Calculated properties

SiH2(NHtBu)2 adsorbed on bare β-Si3N4(0001) (coverage 0.67 per nm², reacted: split into SiC8H19N2 (on N and Si), H (on Si) and 2 × H (on N), 1 Si-H and 2 N-H bonds opened) was studied in rev-vdW-DF2//r2SCAN+rVV10 (remark: not checked against measurements; the surface is metastable, as it has a lower form; other products may be lower), where its ΔE_ads, reactive, from the gas phase (exothermic < 0) equals -6.42 eV.